## corundum-type gallium(III) oxide, N$_\text{O}$, charge state +5, off-site N (interstitial–vacancy-like), free-carrier scattering neglected, defect concentration 1×10²⁰ cm⁻³, 300 K, RTA
HSE06 (partly with r2SCAN force constants) + T-matrix and Boltzmann transport results
remark: the same calculation in r2SCAN missed its lab check on dopants that give free carriers; the defect's scattering is probably a little low
phonon frequency at 50% cumulative lattice thermal conductivity: 2.0 THz
Λ$_{ph}$ at 50% cumulative κ$_{ph}$: 44 nm

## interstitial F in a stack of amorphous SiO2 between TaN(001) electrodes with 4.0 more O per nm², 1.7 Å from the electrode's outer plane at interface 1, 8.0×10¹³ per cm²
r²SCAN results
remark: one site in one model
defect-to-electrode electron transfer (Bader charge analysis): -0.51
shortest bond distance from the F atom, to a neighboring Ta: 1.910 angstrom
atoms-in-molecules (AIM) net charge on the fluorine atom: -0.71 e

## short-circuited metal-insulator-metal stack (metal: Pt(111), insulator: wurtzite AlN(0001)), 8 cation planes thick, fcc Pt strained to fit the film, abrupt single-domain model, with 1 N added for each outermost cation at its top interface
r2SCAN+rVV10 results
remark: not checked against measurements; an electrode reconstructed
difference in electron barrier height averaged over both contacts (upward minus downward polarisation): -0.92 eV
E$_{up}$ − E$_{down}$ per unit area: -0.84 J/m^2
top-electrode voltage needed to cancel the built-in energy bias between the two polarities, to first order: 0.32 V

## fluorinated α-Al$_2$O$_3$(0001) with 15.3 F/nm², ligand transfer F* + SiH2Cl2 → Cl* + SiH2FCl, which hands Cl to a top Al atom (originally bonded to 3 O and 3 F), lateral cell area of 1.37 nm²
RPBE//r2SCAN+rVV10 results
remark: r2SCAN+rVV10 missed its lab check on barriers; a surface atom is also pulled from its site
barrier height measured from the adsorbed state: 3.39 eV
ΔE$_{TS}$ (relative to the separated reactants): 3.55 eV
barrier for the reverse step, starting from the adsorbed products: 1.87 eV
effective barrier including desorption, defined as the largest rise from any state to a later state: 3.55 eV

## w-aluminum nitride, C$_\text{N}$-H$_\text{i}$ associate, charge +4, C1 symmetry, local vibrational mode: the 3rd highest of 4, a bend or wag of H across its bond to C
PBEsol at r2SCAN's lattice results
remark: the structure may be metastable in r2SCAN
wave number within the harmonic approximation: 1115 cm^-1

## TiC in Fm-3m, interstitial S, another low site, S takes a site of C and pushes that atom out, S next to 6 Ti and 3 C, host C displaced off the lattice sites, 0.03 Å from the nearest ideal C site
r²SCAN results
shortest sulfur-titanium distance: 2.33 angstrom
shortest sulfur-carbon distance: 2.96 angstrom

## SnS$_2$-supported HfSSe layer (Se-Hf-S bottom to top) under the AbC AcB → AbC BaC sliding transition, stacking sequence read from the bottom up, capital letters denote anions, lattice-matched by strain
LDA results
remark: not checked against measurements
maximum lateral shear stress between the layers, starting from AbC BaC stacking: 465 MPa

## V_O–2H complex near the interface of a-Al$_2$O$_3$ on a-SiO$_2$, at a depth of 0.5 Å in amorphous SiO$_2$ from interface 1
HSE06 results
remark: one site in one model; a lower state of another sort isn't counted; the passivant doesn't stay bonded at the defect; includes a wider rearrangement of the stack; an unsure charge correction; not checked against measurements
E$_B$ (bound if positive) relative to 2 separate interstitial H atoms at 4.3 Å in a-SiO$_2$, for E$_F$ = E$_{VBM}$(a-Al$_2$O$_3$): 0.17 eV

## bixbyite scandia, F$_\text{O}$-N$_\text{O}$ associate, charge 0, atom: F with 4 Sc at 2.15 to 2.33 Å and 4 O at 2.71 to 2.76 Å, part of the defect
r2SCAN ΔSCF results
remark: such values missed their lab check, which had only other elements
F 1s binding energy minus that of fluorine substituting for oxygen in charge state +1: -0.39 eV
F 1s initial-state CLS vs. F_O (q = +1): -0.36 eV
core-hole screening contribution to the F 1s binding-energy shift with respect to substitutional F_O with charge +1: -0.03 eV

## bare W(110), C atom (bonded to H, 2 C and Mg; one of 2 alike) of intact adsorbed MgCp2, coverage 0.88 per nm²
PBEsol ΔSCF on r2SCAN+rVV10 geometries results
remark: not checked against measurements; partly dissociated, with a bond stretched by over 18%
core-level C 1s binding-energy shift (relative to C bonded to H, 2 C and Mg in gaseous MgCp2, after adding the adsorbate-free surface's work function): -0.78 eV

## zirconium disilicide in No. 63, La diffusion via vacancies, replacing Si, paired with a vacancy on the Si sublattice, axis lengths c < a < b
PBEsol on r2SCAN geometries results
remark: the same calculation in r2SCAN missed its lab check
Q at fixed vacancy concentration: -0.44 eV

## H-transfer step from adsorbed CHCCCHCHO to the Rh(100) surface, CHCCCHCHO* → CHCCCHCO* + H*
harmonic transition-state theory on rev-vdW-DF2 results
remark: this method missed its lab check on barriers
log10 of the forward rate constant in s⁻¹ at 200 °C: 10.3
log10 of the forward rate constant in s⁻¹ at 300 °C: 10.8
log10 of the forward rate constant in s⁻¹ at 400 °C: 11.1
lg(k$_{rev}$/s⁻¹) at 300 °C, site-normalised, unit coverages: 5.7

## (100) facet of HfF$_4$, ligand transfer F* + SiCl3(CH3) → Cl* + SiFCl2(CH3), which hands Cl to a top Hf atom (originally bonded to 6 F), lateral cell area of 1.52 nm²
r2SCAN+rVV10 results
bond distance of the new Cl–Hf bond in the final state: 2.30 angstrom

## the aqueous oxidation of the Ge-H bond of GeH3-H by H2O2 with HF, 3 further explicit waters, etchant at 1 mol/L, its parts already together, one-step oxidation
PBE0-D3(BJ)/SMD//B3LYP-D4 results
remark: this method missed its lab check
ΔG of the reactant complex vs. separated reactants (25 °C): 21.4 kJ/mol
Gibbs energy at 25 °C of the activated complex (forming Ge···O and H···O, breaking Ge···H and O···O) minus that of the isolated reactants: 122.3 kJ/mol
free energy of the product complex with respect to the isolated reactants at 25 °C: -346.7 kJ/mol

## a Si vacancy near the interface of HfO2 on Si(001), 3.0 Å into the Si from interface 2, the lower (001) face of Si against HfO2, at a site bonded to 4 Si
TASK results
remark: one site in one model; shallow levels aren't counted; a broken-symmetry spin state
thermodynamically stable charge state with the Fermi level at the Si valence band maximum: 0.00 e
equilibrium charge state at E$_F$ = E$_C$ in Si: -1 e

## amorphous indium gallium oxide (1:2 In:Ga) with one O replaced by F, site-averaged value
HSE06 results
remark: a learned potential made the glass; not checked against measurements
Fermi level, counted upwards from the conduction band minimum, at which the ion takes two electrons and parts into a neutral O vacancy and a distant ion (charge +1): 0.43 eV

## SiF$_3$-Si(SiH$_3$)$_2$GeH$_3$/F⁻ etch reaction (SiGe cluster model, Si-Si bond breaking, aqueous), explicit solvation by 3 further H2O, 1 mol dm⁻³ etchant, associative mechanism as an alternative to the lowest route found
ωB97M-V/SMD//B3LYP-D4 results
remark: this method missed its lab check; rough, as a constrained structure stands in for a saddle
maximum Gibbs energy rise from the reactants or any minimum to a later transition state at 25 °C: 45.8 kJ/mol

## (101) surface of α-cristobalite SiO$_2$ with 4.9 Q³ silanols/nm², band of the free O-H stretch of weakly hydrogen-bonded OH2 bonded to Y (one mode per cell) at the reacting site after the step Y-O-H* + HfCl4 → Y-O-HfCl3* + HCl (earlier: YCp3 binds at O-H and loses Cp as CpH, then H2O replaces the grafted group's Cp with OH, releasing CpH (twice)), lateral cell size 1.6 nm²
r2SCAN+rVV10 results
remark: such values missed their lab check in r2SCAN+rVV10; one OH had gained or lost an atom beforehand, which the equation doesn't show; the product may have lower forms; rough for a hydrogen-bonded group
anharmonic wavenumber estimated from a Morse potential: 3591 cm^-1

## film of HfO$_2$ on SiO$_2$-covered Si(001), O atom (bonded to 1 Si at 1.69 Å and 2 Hf at 1.99 to 2.32 Å; 2.0 Å from the defect's centre; 0.3 Å into the amorphous SiO2 from the SiO2/HfO2 interface nearest the channel's upper face) at an O vacancy (charge 0; 0.5 Å into the amorphous SiO2 from the SiO2/HfO2 interface nearest the channel's upper face) in a stack
HSE06 ΔSCF results
remark: atoms' shifts narrowly missed their lab check; one small model of the interface; a final state kept from drawing electrons into an empty level
O 1s chemical shift relative to the same atom in the absence of the defect: 0.47 eV

## gas-phase dissociative electron attachment e⁻ + SeH(hmds) → Se(hmds) + H⁻, hmds: bis(trimethylsilyl)amido
PBE0-D3(BJ)//ωB97X-D3(BJ) results
remark: not checked against measurements
thermochemical threshold E$_{th}$(0 K): 2.14 eV

## Th diffusion along the coincidence interface of Ir(111) with N-terminated WC-type TaN(0001), matched at 16:13 surface cells, rotated by 13.9°, TaN strained by 2.7% and 2.7%
GGA-PBEsol results
remark: the same calculation in r2SCAN missed its lab check; an idealized interface; may depend on the cell's width
activation energy for migration of the Th–vacancy pair on Ir sites along [-101]: 5.34 eV
activation energy for migration of the Th–vacancy pair on Ir sites along [1-21]: 5.34 eV
E$_m$(Th_i) along [-101], interstitial or interstitialcy: 3.21 eV

## diffusion of the interstitial O in bulk RhAl
GGA-PBEsol results
remark: the same calculation in r2SCAN missed its lab check
activation barrier for migration: 0.26 eV

## Ta(CH$_3$)$_2$(NH$_3$)Cl$_2$* → Ta(CH$_3$)(NH$_3$)Cl$_2$* + CH$_3$* on TaN(10-11) (ε phase, N-term.)
r2SCAN+rVV10//rev-vdW-DF2 results
remark: this method puts whole depositions too far uphill
reaction energy at infinite separation of the adsorbed species: -0.91 eV

## amorphous Ni$_{50}$Ta$_{50}$ with one Ta atom replaced by In, sample mean, one value per site
RPBE on r2SCAN geometries results
remark: not checked against measurements; a learned potential made the glass; only 2 sites gave a value; sites were chosen for an easy hop of the host's atom
binding energy to a neighboring Ta vacancy (positive = attractive): 0.58 eV
migration energy for exchange with a neighbouring Ta vacancy: 0.09 eV

## the gas-phase abstraction RhH(CO)4 + CF3 → Rh(CO)4 + CHF3
ωB97M-V//ωB97X-D3(BJ) results
κ$_{Eckart}$ (highest TS, 100 °C): 1
κ$_{Eckart}$ (highest TS, 200 °C): 1
κ$_{Eckart}$ (highest TS, 300 °C): 1
κ$_{Eckart}$ (highest TS, 400 °C): 1

## perovskite BaZrO3 with 1 Bi for Ba and 1 Na for Ba in 8 formula units, lowest arrangement found, stress-free, space group Pm, pseudocubic axes a ≤ b ≤ c
GGA-PBEsol results
remark: not checked against measurements; includes local shifts around the defects
average polar displacement of Zr along a: 0.000 angstrom
average Zr polar off-centering along b: 0.052 angstrom
polar displacement parallel to c averaged over zirconium sites: 0.054 angstrom

## reaction Al(iPr-amd)I* → AlI* + iPr-amd* on Al/Cu-terminated θ-CuAl2(101), iPr-amd: N,N'-diisopropylacetamidinate
harmonic transition-state theory on RPBE//rev-vdW-DF2 results
log10 of the forward rate constant in s⁻¹ at 200 °C: -1.8
log10 of the forward rate constant in s⁻¹ at 300 °C: 0.7
log10 of the forward rate constant in s⁻¹ at 400 °C: 2.4
lg(k$_{rev}$/s⁻¹) at 300 °C, site-normalised, unit coverages: 2.0

## monoclinic zirconium dioxide, Al$_\text{Zr}$-H$_\text{i}$ associate, charge -1, spin 1/2, about C1 symmetry, nucleus: Zr with 7 O at 2.08 to 2.25 Å, 3.31 Å from the atom with the most spin
HSE06 results
remark: hardly checked against measurements for such a metal; this charge is never the stable one; much of the isotropic part may be the PAW potential's error; the isotropic part is numerically unsure by about 3 MHz; the orbital term is left out, and may be large; the isotropic part lacks core polarization
a$_{iso}$(⁹¹Zr): 23.1 MHz

## clean Mo(110), band of the scissor of CH2 bonded to C and two Mo (one mode per cell) at the reacting site after the step Et* → CH2=CH2* + H* (earlier: Et is adsorbed alone), lateral cell size 1.1 nm²
r2SCAN+rVV10 results
remark: such values missed their lab check in r2SCAN+rVV10; the product may have lower forms
wave number (harmonic): 1395 cm^-1

## Al-terminated NiAl(100) surface with one Al atom at 5.7 Å depth replaced by B
BEEF-vdW on rescaled rev-vdW-DF2 geometries results
remark: the same calculation in rev-vdW-DF2 missed its lab check on pure metals; the clean slab may be magnetic
substitution energy E$_{sub}$ with BH$_3$ gas minus 3/2 H$_2$ as the B reservoir and solid Al as the Al reservoir: 1.37 eV

## amorphous form of GaF$_3$, ligand transfer F* + SiCl2(CH3)2 → Cl* + SiFCl(CH3)2, which hands Cl to a top Ga atom (originally bonded to 5 F), lateral cell area of 1.39 nm²
RPBE//r2SCAN+rVV10 results
remark: r2SCAN+rVV10 missed its lab check on barriers; one site of one small amorphous model
barrier height measured from the adsorbed state: 0.36 eV
ΔE$_{TS}$ (relative to the separated reactants): 0.60 eV
barrier for the reverse step, starting from the adsorbed products: 0.70 eV

## SiHF$_3$ + SiH$_4$ → SiH$_2$F$_2$ + SiH$_3$F ligand-exchange transition state in the gas phase, on the singlet surface
ωB97X-D3(BJ) results
magnitude of the imaginary vibrational frequency: 270 cm^-1
d(Si–Si) of the additional bond between the reactants: 2.77 angstrom
Mayer bond order of the additional Si–Si bond between the two reactants: 0.22
net charge of the first reactant fragment from Hirshfeld population analysis: -0.12 e